DFT results

At the r2SCAN+rVV10 level, TlInP2S6 [P-1] shows a dNN(P–S) of 1.97 angstrom, a dNN(In–S) of 2.58 angstrom and a dNN(Tl–S) of 3.14 angstrom.

According to DFT-r2SCAN, PbSb2O6-type strontium metaantimonate [P3̄1m] has a dNN(Sb–O) of 1.99 angstrom and a dNN(Sr–O) of 2.55 angstrom.

According to DFT-r2SCAN, Lu6IrO12 [R-3] has a dNN(Ir–O) of 1.94 angstrom and a dNN(Lu–O) of 2.14 angstrom.

At the r2SCAN+rVV10 level, 4Hc-TaSe2 [P63mc] shows a dNN(Ta–Se) of 2.60 angstrom.

At the r2SCAN+rVV10 level, rhombohedral thallium hafnium bromide [R3̄] shows a dNN(Hf–Br) of 2.60 angstrom and a dNN(Tl–Br) of 3.35 angstrom.

According to DFT-r2SCAN, triclinic Bi1 O11 Sr2 V3 [P1̄] has a dNN(V–O) of 1.65 angstrom, a dNN(Bi–O) of 2.20 angstrom and a dNN(Sr–O) of 2.44 angstrom.

According to DFT-r2SCAN, orthorhombic Co2 Mn1 [Cmcm] has a Co–Co nearest-neighbor distance of 2.38 angstrom and a dNN(Mn–Co) of 2.47 angstrom.

At the r2SCAN+rVV10 level, monoclinic Br2 Cl1 Y2 [C2/m] shows a dNN(Y–Cl) of 2.73 angstrom and a dNN(Y–Br) of 2.85 angstrom.

According to DFT-r2SCAN, monoclinic tin niobate [C2/c] has a dNN(Nb–O) of 1.84 angstrom and a dNN(Sn–O) of 2.16 angstrom.

At the DFT-r2SCAN level, orthorhombic F5 Sb1 Sr1 [Pbcm] shows a dNN(Sb–F) of 1.98 angstrom and a dNN(Sr–F) of 2.49 angstrom.

According to DFT-r2SCAN, tetragonal Ba1 Nb4 O6 [P4/mmm] has a dNN(Nb–O) of 2.08 angstrom and a dNN(Ba–O) of 2.89 angstrom.

At the DFT-r2SCAN level, ScPtIn [P-62m] shows a dNN(Pt–In) of 2.71 angstrom and a dNN(Sc–Pt) of 2.91 angstrom.